DFT results

Task: estimate the r²SCAN result for Cs1 Fe4 K1 S6 (Amm2, #38).
Answer: magnetic moment 0.00 μB/atom

Q: What does r²SCAN give for Sc4Mg3Ni (P4/mmm)?
A: The magnetic moment is 0.00 μB/atom.

Q: What does r²SCAN give for Co2 Hf1 Ir1 (P4/mmm, #123)?
A: The magnetic moment is 0.00 μB/atom.

Task: estimate the r2SCAN+rVV10 result for C5H3ClCuN2O2 (Pc, #7).
Answer: magnetic moment 0.00 μB/atom

Task: estimate the r²SCAN result for F6 In1 Na1 Pd1 (P-31c, #163).
Answer: magnetic moment 0.22 μB/atom

Q: What does r²SCAN give for Ba8MgZn2 (C2/m)?
A: The magnetic moment is 0.11 μB/atom.

Task: estimate the r²SCAN result for Cu3 Mg1 Zr2 (P-3m1, #164).
Answer: magnetic moment 0.00 μB/atom

Q: What does r²SCAN give for NaCd2ZnF8 (Cmmm)?
A: The magnetic moment is 0.00 μB/atom.